DFT results

When RhSbTe (P213, No. 198) (calculated at 300 K) is calculated with r²SCAN, the frequency below which heat is carried in 100 nm grains (50%) is 85 cm-1 and the frequency below which heat is carried in 100 nm grains (90%) is 161 cm-1. When half-Heusler HoNiSb is calculated with r²SCAN, the mean on site force constant (Ho) is 152 N/m, the mean on site force constant (Ni) is 93 N/m and the mean on site force constant (Sb) is 149 N/m. When Cu2MnCr3Se8 (R-3m, No. 166) is calculated with r²SCAN, the mean on site force constant (Cu) is 83 N/m, the mean on site force constant (Mn) is 144 N/m, the mean on site force constant (Cr) is 156 N/m and the mean on site force constant (Se) is 130 N/m. When hilgardite-1A (Ca2B5O9Cl·H2O) is calculated with r²SCAN, the largest Pockels coefficient is 3.58 pm/V, the largest n3r is 16.4 pm/V and the largest n3r over the permittivity along the field is 1.97 pm/V. When ThTa2O7 (C2/m, No. 12) is calculated with r²SCAN, the vibrational free energy (50 K) is 67 meV/atom, the vibrational free energy (100 K) is 65 meV/atom, the vibrational free energy (200 K) is 55 meV/atom, the vibrational free energy (298 K) is 38 meV/atom, the vibrational free energy (600 K) is -51 meV/atom and the vibrational free energy (1000 K) is -224 meV/atom. We ran r2SCAN+rVV10 on CrSeS (P63mc, No. 186) and found that its rms displacement at 298 K (Cr, c) is 0.099 Å, its rms displacement at 298 K (Cr, perpendicular to c) is 0.076 Å, its rms displacement at 298 K (Se, c) is 0.097 Å, its rms displacement at 298 K (Se, perpendicular to c) is 0.087 Å, its rms displacement at 298 K (S, c) is 0.098 Å and its rms displacement at 298 K (S, perpendicular to c) is 0.087 Å. When Ag2CdSiTe3S (Cm, No. 8) is calculated with HSE06+SOC, the undoped Seebeck coefficient with scattering by density of states (600 K) is -937 μV/K and the undoped Seebeck coefficient with scattering by density of states (900 K) is -623 μV/K. When BaGa2GeS6 (P1) is calculated with r²SCAN (remark: signs depend on the cell's orientation), the second-harmonic coefficient (d11) is -14.8 pm/V, the second-harmonic coefficient (d23) is 11.0 pm/V, the second-harmonic coefficient (d22) is -9.87 pm/V, the second-harmonic coefficient (d16) is -8.13 pm/V, the second-harmonic coefficient (d12) is 7.88 pm/V and the second-harmonic coefficient (d33) is -6.41 pm/V. When Ba4Mg6F19 (I23, No. 197) is calculated with r²SCAN (remark: has imaginary modes; may be too low, without LO-TO splitting), the highest phonon frequency is 503 cm-1. When LaZrSbO6 (P312, No. 149) (calculated at 600 K) is calculated with r²SCAN, the lattice thermal conductivity (a) is 3.0 W/(m K), the lattice thermal conductivity (b) is 3.0 W/(m K) and the lattice thermal conductivity (c) is 2.3 W/(m K). When hole carriers in CaZnSbF (P4/nmm, No. 129) is calculated with HSE06+SOC, the highest power factor over relaxation time (300 K) is 35 ×10¹⁰ W/(m K² s), the highest power factor over relaxation time (600 K) is 68 ×10¹⁰ W/(m K² s) and the highest power factor over relaxation time (900 K) is 97 ×10¹⁰ W/(m K² s). We ran r2SCAN and HSE06 on FeTh2S5 (C2/c, No. 15) and found that its strongest infrared line is 179 cm-1, its strongest infrared line's intensity is 1086 km/mol, its total infrared intensity is 4903 km/mol and its highest polar longitudinal frequency is 353 cm-1. When AgCuIn2Se4 (I-42m) (at 300 K) is calculated with r2SCAN+rVV10, the cubic forces at classical thermal displacements percent of harmonic is 24, the four phonon percent of heat carrying phonons scattering is 36 and the tunnelling percent of conductivity is 6. We ran HSE06+SOC on holes in stannite Cu2ZnSiTe4 (I-42m) and found that its Seebeck coefficient at 300 K (doping 1e+18 per cm³) is 417 μV/K, its Seebeck coefficient at 300 K (doping 1e+19 per cm³) is 233 μV/K, its Seebeck coefficient at 300 K (doping 1e+20 per cm³) is 85 μV/K and its Seebeck coefficient at 300 K (doping 1e+21 per cm³) is 30 μV/K. We ran r²SCAN on RuSi2 (Cmce) and found that its mean longitudinal polar phonon is 52 meV. We ran r2SCAN+U on BaFeF5 (P21/c, No. 14) (calculated at 300 K) and found that its lattice thermal conductivity (a) is 1.2 W/(m K), its lattice thermal conductivity (b) is 1.1 W/(m K) and its lattice thermal conductivity (c) is 1.2 W/(m K). We ran r²SCAN on antifluorite dimagnesium plumbide and found that its vibrational free energy (50 K) is 27 meV/atom, its vibrational free energy (100 K) is 22 meV/atom, its vibrational free energy (200 K) is 0.0 meV/atom, its vibrational free energy (298 K) is -33 meV/atom, its vibrational free energy (600 K) is -179 meV/atom and its vibrational free energy (1000 K) is -431 meV/atom. We ran r2SCAN+SOC on hole carriers in johachidolite (CaAlB3O7) and found that its highest power factor over relaxation time (300 K) is 27 ×10¹⁰ W/(m K² s), its highest power factor over relaxation time (600 K) is 39 ×10¹⁰ W/(m K² s) and its highest power factor over relaxation time (900 K) is 41 ×10¹⁰ W/(m K² s). When holes in K2SnAs2S6 (P-3) is calculated with r2SCAN+SOC, the highest power factor over relaxation time (300 K) is 19 ×10¹⁰ W/(m K² s), the highest power factor over relaxation time (600 K) is 31 ×10¹⁰ W/(m K² s) and the highest power factor over relaxation time (900 K) is 38 ×10¹⁰ W/(m K² s). When Ti2VO6 (Pnnm, No. 58) is calculated with r2SCAN+U, the highest phonon frequency is 823 cm-1, the mean phonon frequency is 396 cm-1, the Debye temperature of the mean phonon frequency is 760 K, the widest phonon gap is 25 cm-1, the zero point energy is 73.6 meV/atom and the isochoric specific heat at 298 K is 0.677 J/(g K). We ran r2SCAN+SOC on CB electrons in Pb2CdO2Cl2 (C2/m, No. 12) and found that its Seebeck coefficient at 900 K (doping 1e+18 per cm³) is -627 μV/K, its Seebeck coefficient at 900 K (doping 1e+19 per cm³) is -429 μV/K, its Seebeck coefficient at 900 K (doping 1e+20 per cm³) is -235 μV/K and its Seebeck coefficient at 900 K (doping 1e+21 per cm³) is -75 μV/K. When LaY2ScSe6 (R3, No. 146) is calculated with r2SCAN+rVV10, the rms displacement along one axis at 0 K (La) is 0.040 Å, the rms displacement along one axis at 0 K (Y) is 0.042 Å, the rms displacement along one axis at 0 K (Sc) is 0.050 Å and the rms displacement along one axis at 0 K (Se) is 0.046 Å. We ran r²SCAN on TaFe2 (P63/mmc, No. 194) and found that its rms displacement along one axis at 298 K (Ta) is 0.065 Å and its rms displacement along one axis at 298 K (Fe) is 0.060 Å. We ran r2SCAN+U and HSE06 on lithium vanadyl arsenate (Pnma, No. 62) and found that its strongest infrared line is 791 cm-1, its strongest infrared line's intensity is 1228 km/mol, its total infrared intensity is 6826 km/mol and its highest polar longitudinal frequency is 1025 cm-1. We ran r2SCAN+U on TaMo2O8 (Cm) and found that its percent change of axes for 1 percent of volume (a) is 0.08, its percent change of axes for 1 percent of volume (b) is -0.01 and its percent change of axes for 1 percent of volume (c) is 0.98. When ordered Mg0.5Cd0.5O (R-3m, No. 166) is calculated with r²SCAN, the rms displacement along one axis (O, 0 K) is 5.5 pm, the rms displacement along one axis (O, 300 K) is 7.5 pm, the rms displacement along one axis (Mg, 0 K) is 5.0 pm, the rms displacement along one axis (Mg, 300 K) is 7.3 pm, the rms displacement along one axis (Cd, 0 K) is 3.5 pm and the rms displacement along one axis (Cd, 300 K) is 7.0 pm. When CB electrons in strontium selenite (Pnma, No. 62) is calculated with HSE06+SOC, the highest power factor over relaxation time (300 K) is 16 ×10¹⁰ W/(m K² s), the highest power factor over relaxation time (600 K) is 27 ×10¹⁰ W/(m K² s) and the highest power factor over relaxation time (900 K) is 34 ×10¹⁰ W/(m K² s). We ran r²SCAN on Ti4N3 (Cmmm) and found that its plasma energy (a) is 4.3 eV, its plasma energy (b) is 3.6 eV and its plasma energy (c) is 4.3 eV. We ran HSE06+SOC on CB electrons in chalcopyrite CaGeN2 and found that its highest power factor over relaxation time (300 K) is 2.3 ×10¹⁰ W/(m K² s), its highest power factor over relaxation time (600 K) is 6.3 ×10¹⁰ W/(m K² s) and its highest power factor over relaxation time (900 K) is 11 ×10¹⁰ W/(m K² s). We ran r2SCAN+SOC on hole carriers in BaCuScTeSe2 (Cmcm, No. 63) (remark: The undoped crystal's own electrons and holes change the coefficient by 10 μV/K or more up to 10¹⁸ per cm³ at 600 K and up to 10¹⁹ at 900 K, and the second set's often at heavier doping and lower temperature too. Those values hang on the gap, and on giving electrons and holes the same relaxation time. r2SCAN usually makes a gap too narrow. HSE06 gives these bands a gap of 0.93 eV) and found that its Seebeck coefficient at 600 K (doping 1e+18 per cm³) is 426 μV/K, its Seebeck coefficient at 600 K (doping 1e+19 per cm³) is 326 μV/K, its Seebeck coefficient at 600 K (doping 1e+20 per cm³) is 153 μV/K and its Seebeck coefficient at 600 K (doping 1e+21 per cm³) is 53 μV/K. When hole carriers in Cs3CdH5 (I4/mcm, No. 140) is calculated with r2SCAN+SOC, the Seebeck coefficient at 900 K (doping 1e+18 per cm³) is 628 μV/K, the Seebeck coefficient at 900 K (doping 1e+19 per cm³) is 430 μV/K, the Seebeck coefficient at 900 K (doping 1e+20 per cm³) is 238 μV/K and the Seebeck coefficient at 900 K (doping 1e+21 per cm³) is 77 μV/K. We ran r²SCAN on AgVAsO6 (C2/c, No. 15) (calculated at 300 K) and found that its cubic forces at classical thermal displacements percent of harmonic is 14, its four phonon percent of heat carrying phonons scattering is 8 and its tunnelling percent of conductivity is 6.